crystal; case; functional; remark; result
GaN(10-10) surface terminated by one NH2 per top-layer Ga and one H per top-layer N; reaction N-H* + Ga(NMe2)3 → N-Ga(NMe2)2* + HNMe2 (first ligand exchange), periodic surface cell, 0.99 nm²; transition-state theory on rev-vdW-DF2//r2SCAN+rVV10; "r2SCAN+rVV10 missed its lab check on barriers; the products lie above the transition state"; "log k (base 10, s⁻¹) referenced to the adsorbed state, T = 100 °C 4.4; log k (base 10, s⁻¹) referenced to the adsorbed state, T = 200 °C 6.2; log k (base 10, s⁻¹) referenced to the adsorbed state, T = 300 °C 7.4; log k (base 10, s⁻¹) referenced to the adsorbed state, T = 400 °C 8.3"
H-covered Si(110) surface, apart from the reacting sites; "reaction GeH3* → GeH* + H2(g) (elimination from an adsorbed fragment; the group's H leaves with one of its own H atoms) at two bonded surface atoms (Ge-GeH3 and Ge-H), periodic surface cell, 1.25 nm²"; transition-state theory on rev-vdW-DF2//r2SCAN+rVV10; "not checked against measurements; a higher saddle may lie on the way; the surface rearranged as it relaxed"; "log10 k (k in s⁻¹) at 400 °C 2.3; log10 k (k in s⁻¹) at 600 °C 4.8; log10 k (k in s⁻¹) at 800 °C 6.4; log10 k (k in s⁻¹) at 1000 °C 7.5"
amorphous SiO2 with 4.1 OH per nm²; reaction O-H* + SiMe4 → O-SiMe3* + CH4 (first ligand exchange), 1.45 nm² cell; transition-state theory on HSE06-D3(BJ)//r2SCAN+rVV10 with a CCSD(T) cluster correction; "r2SCAN+rVV10 missed its lab check on barriers; one patch of a glass that a learned potential made; the reference surface relaxed to a lower form"; "decadic logarithm of the unimolecular rate constant (s⁻¹) for reaction of the adsorbed complex at 300 °C -2.1; decadic logarithm of the unimolecular rate constant (s⁻¹) for reaction of the adsorbed complex at 400 °C 0.2"
H-saturated Si(100)-2×1 (two H per dimer, one on each Si); reaction Si-H* + BCl3 → Si-Cl* + BHCl2 (ligand's swap with surface hydrogen), slab area 1.18 nm² per cell; transition-state theory on HSE06-D3(BJ)//r2SCAN+rVV10 with a CCSD(T) cluster correction; not checked against measurements; "decadic logarithm of the unimolecular rate constant (s⁻¹) for reaction of the adsorbed complex at 300 °C 4.9; decadic logarithm of the unimolecular rate constant (s⁻¹) for reaction of the adsorbed complex at 400 °C 5.9"
pristine rutile SnO2(110); "etch step *OH + *OH → *O + H2O(g) (H2O forming from OH and a neighbouring OH; once the site has reacted with 2 HBr), supercell cross-section 1.29 nm²"; transition-state theory on RPBE//r2SCAN+rVV10; "not checked against measurements; sensitive to the slab's thickness; the initial surface may have a lower form"; "log₁₀ k at 25 °C (barrier crossing, k in s⁻¹) -19.9; log₁₀ k at 250 °C (barrier crossing, k in s⁻¹) -5.5; log₁₀ k at 600 °C (barrier crossing, k in s⁻¹) 2.1"
bare TiN(100); etch step O2(g) → 2 O (each on 1 Ti) (O2 breaking its O-O bond), 1.16 nm² cell; transition-state theory on r2SCAN+rVV10; not checked against measurements; "common logarithm of the elementary-step rate constant in s⁻¹ at 25 °C, referenced to the adsorbed state 9.9; common logarithm of the elementary-step rate constant in s⁻¹ at 250 °C, referenced to the adsorbed state 11.4; common logarithm of the elementary-step rate constant in s⁻¹ at 600 °C, referenced to the adsorbed state 12.2"
monoclinic HfO2(001) hydroxylated to 7.6 bridging OH/nm²; "reaction O-H* + O-ZnEt* → (O)2Zn* + C2H6 (later ligand exchange; following O-H* + ZnEt2 → O-ZnEt* + C2H6; the grafted Zn is bonded to two O and one OH of the surface), slab area 1.06 nm² per cell"; transition-state theory on RPBE//r2SCAN+rVV10; r2SCAN+rVV10 missed its lab check on barriers; "log₁₀ k at 100 °C (barrier crossing, k in s⁻¹) -9.7; log₁₀ k at 200 °C (barrier crossing, k in s⁻¹) -5.0; log₁₀ k at 300 °C (barrier crossing, k in s⁻¹) -1.9; log₁₀ k at 400 °C (barrier crossing, k in s⁻¹) 0.2"
hydroxylated TiO2 (anatase) (001), 4.7 terminal OH/nm^2; reaction OH* + NH3 → NH2* + H2O (surface group's replacement), periodic surface cell, 1.28 nm²; transition-state theory on r2SCAN+rVV10; "not checked against measurements; a barrierless path may exist; the barrier may be largely the molecule's release from another site; the products lie above the transition state"; "log k (base 10, s⁻¹) referenced to the adsorbed state, T = 300 °C 3.2; log k (base 10, s⁻¹) referenced to the adsorbed state, T = 400 °C 4.6"
otherwise clean Ge(001)-2×1; "reaction SiCl3* → SiCl2* + Cl* (decomposition of an adsorbed fragment; the group's Cl moves to a surface Ge atom that is bonded to its site, and its Si atom bonds to a surface Ge atom that is bonded to its site) at neighbouring atoms of two dimers in one row (Ge-SiCl3 and Ge-Cl), 2.56 nm² cell"; transition-state theory on HSE06-D3(BJ)//r2SCAN+rVV10; "r2SCAN+rVV10 missed its lab check on barriers; a state with two lone dangling bonds may have a lower, spin-polarized form"; "log10 k (k in s⁻¹) at 300 °C 3.6; log10 k (k in s⁻¹) at 400 °C 5.0; log10 k (k in s⁻¹) at 500 °C 6.0"
hydroxylated bixbyite In2O3(111), with 3.4 bridging OH per nm²; "reaction O-H* + Si2Cl6 → O-Si(SiCl3)Cl2* + HCl (first ligand exchange; SiCl3 = trichlorosilyl), 1.78 nm² cell"; transition-state theory on rev-vdW-DF2//r2SCAN+rVV10; "r2SCAN+rVV10 missed its lab check on barriers; a more strongly bound state lies off this path; other bonds change too"; "log k (base 10, s⁻¹) referenced to the adsorbed state, T = 100 °C 6.4; log k (base 10, s⁻¹) referenced to the adsorbed state, T = 200 °C 7.6; log k (base 10, s⁻¹) referenced to the adsorbed state, T = 300 °C 8.3; log k (base 10, s⁻¹) referenced to the adsorbed state, T = 400 °C 8.8"
adsorbate-free m-ZrO2(001); etch step PF3(g) → F (on 2 Zr) + PF2 (on 1 O and 1 Zr), with the surface's Zr-O parted (PF3 breaking its P-F bond), 1.07 nm^2 surface supercell; transition-state theory on HSE06-D3(BJ)//r2SCAN+rVV10; "not checked against measurements; the surface is metastable, as it has a lower form"; "common logarithm of the elementary-step rate constant in s⁻¹ at 25 °C, referenced to the adsorbed state 11.5; common logarithm of the elementary-step rate constant in s⁻¹ at 250 °C, referenced to the adsorbed state 11.8; common logarithm of the elementary-step rate constant in s⁻¹ at 600 °C, referenced to the adsorbed state 12.0"
(0001) surface of β-Si3N4 covered with NH2 (6.0 nm⁻²) and NH (6.0 nm⁻²); "reaction N-Ti(NMe2)3* + NH3 + NH3 → N-Ti(NH2)(NMe2)2* + HNMe2 + NH3 (co-reactant's ligand exchange; following N-H* + Ti(NMe2)4 → N-Ti(NMe2)3* + HNMe2; the grafted Ti is bonded to one NH of the surface), slab area 1.50 nm² per cell"; transition-state theory on HSE06-D3(BJ)//r2SCAN+rVV10 with a ωB97M-V cluster correction; r2SCAN+rVV10 missed its lab check on barriers; "decadic logarithm of the unimolecular rate constant (s⁻¹) for reaction of the adsorbed complex at 100 °C -0.8; decadic logarithm of the unimolecular rate constant (s⁻¹) for reaction of the adsorbed complex at 200 °C 1.7; decadic logarithm of the unimolecular rate constant (s⁻¹) for reaction of the adsorbed complex at 300 °C 3.3; decadic logarithm of the unimolecular rate constant (s⁻¹) for reaction of the adsorbed complex at 400 °C 4.5"
clean GaAs(001)-β2(2×4); reaction PH2C(CH3)3(g) → PHC(CH3)3* + H* (dissociative adsorption) at the two atoms of one dimer (bare As and bare As), the dimer is a top one, 2.55 nm² cell; transition-state theory on r2SCAN+rVV10; "this method missed its lab check on barriers; the adsorbed state is at another site"; "log k (base 10, s⁻¹) referenced to the adsorbed state, T = 400 °C -0.5; log k (base 10, s⁻¹) referenced to the adsorbed state, T = 550 °C 1.9; log k (base 10, s⁻¹) referenced to the adsorbed state, T = 700 °C 3.5"
zinc-blende ZnS(110) covered with one H2S per outermost Zn, of which one third are split into SH and H; reaction S-H* + AlMe3 → S-AlMe2* + CH4 (first ligand exchange), periodic surface cell, 1.22 nm²; transition-state theory on r2SCAN+rVV10; "this method missed its lab check on barriers; the reference surface relaxed to a lower form"; "log k (base 10, s⁻¹) referenced to the adsorbed state, T = 100 °C 9.8; log k (base 10, s⁻¹) referenced to the adsorbed state, T = 200 °C 10.3; log k (base 10, s⁻¹) referenced to the adsorbed state, T = 300 °C 10.7; log k (base 10, s⁻¹) referenced to the adsorbed state, T = 400 °C 10.9"
otherwise H-covered Si0.25Ge0.75(001)-2×1; reaction Cl* + H* → HCl(g) (recombinative desorption) at neighbouring atoms of two dimers in one row (Si-Cl and Si-H), 2.51 nm² cell; transition-state theory on r2SCAN+rVV10; "this method missed its lab check on barriers; a lower path may exist; one random arrangement of the alloy; the products lie above the transition state"; "log10 k (k in s⁻¹) at 300 °C -12.3; log10 k (k in s⁻¹) at 400 °C -8.3; log10 k (k in s⁻¹) at 500 °C -5.4"